Calculated properties

compound & symmetry & method & remark & magnetic moment [μB/atom] \\
\hline
Ni3Mg12O16 & I4/mmm, tetragonal & r2SCAN+U & - & 0.0 \\
Rh2BaSiS6 & Cc, monoclinic & r2SCAN & - & 0.0 \\
NbV2In & Fm-3m & r2SCAN & - & 0.0 \\
Mn2GaSi & P312 & r2SCAN & - & 1.2 \\
Hg5Pd3Te & Pnma, orthorhombic & r2SCAN+rVV10 & - & 0.0 \\
Ni2CoTe2 & R-3m & r2SCAN & - & 0.0 \\
Ag2BiIO6 & R3 & r2SCAN+rVV10 & - & 0.0 \\
CoZr2N & Cmcm, orthorhombic & r2SCAN & - & 0.0 \\
Hf4Mn2In5 & P2/m & r2SCAN & - & 0.4 \\
WSi3 & Fddd, orthorhombic & r2SCAN & - & 0.0 \\
Sc2LaGe3 & Cmcm, orthorhombic & r2SCAN & the magnetic order is undecided & 0.1 \\
RuFeSi & Pnma, orthorhombic & PBEsol & - & 0.0 \\
copper(II) oxide & P6_222, hexagonal & r2SCAN+U & - & 0.0 \\
nickel(II) selenide & Cmc2_1, orthorhombic & r2SCAN+rVV10 & the magnetic order is undecided & 0.0 \\
InBi2Te3 & P3m1, trigonal & r2SCAN+rVV10 & - & 0.0 \\
FeCoZnCuS4 & P222_1, orthorhombic & r2SCAN+rVV10 & - & 0.0 \\